Calculated properties

r2SCAN with the coupling to phonons run on Sc5Li3S8 in R-3m finished: electronic heat capacity coefficient γel (r2SCAN functional) = 11.59 mJ/(mol K²)
r2SCAN with the coupling to phonons run on Pr4Ge2I3 in P-3m1 finished: electronic heat capacity coefficient γel (r2SCAN functional) = 8.25 mJ/(mol K²)
r2SCAN with the coupling to phonons run on NbPt5 in Cmmm finished: electronic heat capacity coefficient γel (r2SCAN functional) = 12.87 mJ/(mol K²)
r2SCAN with the coupling to phonons run on Tc2Ge in I4/mmm finished: electronic heat capacity coefficient γel (r2SCAN functional) = 5.48 mJ/(mol K²)
r2SCAN with the coupling to phonons run on KRb6O in C2/c finished: electronic heat capacity coefficient γel (r2SCAN functional) = 12.18 mJ/(mol K²)
r2SCAN with the coupling to phonons run on Al5Pt3Th2 in Cmc21 finished: electronic heat capacity coefficient γel (r2SCAN functional) = 10.41 mJ/(mol K²)
r2SCAN with the coupling to phonons run on Pr2NI in P63/mmc finished: electronic heat capacity coefficient γel (r2SCAN functional) = 3.12 mJ/(mol K²)
r2SCAN with the coupling to phonons run on ThY4N5 in I4/m finished: electronic heat capacity coefficient γel (r2SCAN functional) = 4.56 mJ/(mol K²)
r2SCAN with the coupling to phonons run on Sc5Se6 in C2/m finished: electronic heat capacity coefficient γel (r2SCAN functional) = 17.32 mJ/(mol K²)
r2SCAN with the coupling to phonons run on L12 In3Y finished: electronic heat capacity coefficient γel (r2SCAN functional) = 7.41 mJ/(mol K²)
r2SCAN with the coupling to phonons run on Zn2Zr4O in P4/mmm finished: electronic heat capacity coefficient γel (r2SCAN functional) = 11.87 mJ/(mol K²)
r2SCAN with the coupling to phonons run on Pt5Mg3 in Cmmm finished: electronic heat capacity coefficient γel (r2SCAN functional) = 11.80 mJ/(mol K²)
r2SCAN with the coupling to phonons run on Sc6Sb5Se in C2/m finished: electronic heat capacity coefficient γel (r2SCAN functional) = 7.44 mJ/(mol K²)
r2SCAN with the coupling to phonons run on Zr2Mo2C3 in R-3m finished: electronic heat capacity coefficient γel (r2SCAN functional) = 12.82 mJ/(mol K²)
r2SCAN with the coupling to phonons run on Ta2Zr4C5 in C2/m finished: electronic heat capacity coefficient γel (r2SCAN functional) = 8.68 mJ/(mol K²)
r2SCAN with the coupling to phonons run on CuLaSbO in P4/nmm finished: electronic heat capacity coefficient γel (r2SCAN functional) = 4.76 mJ/(mol K²)